First-principles data

[r²SCAN] MgIr2Ga2 (P4/mbm): iridium 5d density of states at the Fermi energy per eV per iridium atom = 0.29, gallium 4s density of states at the Fermi energy per eV per gallium atom = 0.015, gallium 4p density of states at the Fermi energy per eV per gallium atom = 0.15
[r²SCAN] Zr6AgC4 (Cmcm): unscreened Drude plasma energy = 2.36 eV, lowest unscreened intraband plasma energy over electric-field directions = 1.63 eV, energy of the lowest-lying plasmon = 16.18 eV, fraction of incident sunlight absorbed by an opaque specimen = 50 %, light transmittance τv of a 10 nm layer = 34 %, width of the energy range where the principal components of Re ε differ in sign = 0.00 eV
[r²SCAN] RhPdZn6 (Fmmm): ε2 at 0.5 eV excluding the intraband (Drude) term = 124, ε2 at 0.75 eV excluding the intraband (Drude) term = 47, ε2 at 1 eV excluding the intraband (Drude) term = 42, ε2 at 1.25 eV excluding the intraband (Drude) term = 32, ε2 at 1.5 eV excluding the intraband (Drude) term = 21, ε2 at 2 eV excluding the intraband (Drude) term = 13
[r²SCAN] Zn4InSn (F-43m): real dielectric function ε1(633 nm) = -50, imaginary part of the dielectric function at 633 nm = 13
[r²SCAN] HfTiSnC (P63mc): hafnium 5d occupation number per atom = 3.0, titanium 3d occupation number per atom = 2.8, normalized first moment of the occupied Ti 3d projected density of states about EF = -2.57 eV, tin 5s occupation number per atom = 1.4, normalized first moment of the occupied Sn 5s projected density of states about EF = -7.83 eV, tin 5p occupation number per atom = 2.8
[r²SCAN] Hf3Ir2Sn3 (P-62m) (remark: metallic, and in good metals electrons carry most of the heat): K/μ = 2.33, longitudinal sound velocity = 4.17 km s⁻¹, transverse sound velocity = 2.18 km s⁻¹, mean sound speed = 2.44 km s⁻¹, θ_Debye = 268 K, lower limit of lattice thermal conductivity = 0.65 W/(m K)
[r²SCAN+U+rVV10] Tl2VIBr5 (Imm2): ΔEf = -0.83 eV/atom
[r²SCAN shifted to the HSE06 gap] GdYO3 (Pnma): refractive index na at 589 nm = 2.01, refractive index nb at 589 nm = 1.96, refractive index nc at 589 nm = 2.02